Calculated properties

We ran a mean-field microkinetic model on rev-vdW-DF2 (worse than guessing on published processes) on thermal ALD of CoSi2 on Co/Si-terminated CoSi2(110) using Co2(CO)8 and then SiH3Cl (doses: 10 Pa for 2 s then 100 Pa for 10 s, with 5 s purges) (remark: this model missed its lab check; growth from the precursor alone may be false; the model has no sink for the precursor's carbon, so any that stays limits growth; some by-products' volatility is assumed; saturation is unsure, as dense layers rebuild the surface; self-limited growth, off the film's composition, with solid C favoured) and found that its net Co growth per cycle (200 °C) is 14 atoms/nm² and its net Si growth per cycle (200 °C) is 14 atoms/nm².